Simulation summary

formula & symmetry & theory & CBM effective mass [m_0] \\
\hline
tetragonal In5P4As & No. 82 & PBEsol & 0.03 \\
triclinic Zn6S2Te3Se & No. 1 & r²SCAN & 0.14 \\